Simulation summary

- VB/SiGe(110) metal-semiconductor junction: DFT (r2SCAN) interfacial energy per unit area (γ_int) 1.81 J m-2
- β-Ta2N(10-10)/orthorhombic Sb2S3(100) interface: r2SCAN+rVV10 with HSE06 band edges (remark: this method failed a lab check: a barrier's change between two metals on one substrate) barrier height Φ_Bn 1.04 eV, barrier height Φ_Bp 0.74 eV